DFT results

According to HISS, the (010) surface plane of HgTlCl₃ (space group Pnma) (4.3 Å thick film) has an IP of 8.09 eV.

According to r2SCAN, a neutral Pd monovacancy in Au₄Pd₂Sr (space group I4/mmm) (28-atom host supercell, chemical potentials taken from the elemental phases) has a formation energy of 1.29 eV.